Simulation summary

Crystal & Theory & Remark & Reaction enthalpy at 298 K [kJ/mol] \\
\hline
gas-phase reaction BH2(NEt2) → BH2(NHEt) + C2H4 & CCSD(T)//PBE0-D3(BJ) & not checked against measurements & 76.3 \\
the gas-phase reaction Al(N(CH3)2)2F → Al(N(CH3)2)2 + F & optB88-vdW//PBE0-D3(BJ) & not checked against measurements & 662.5 \\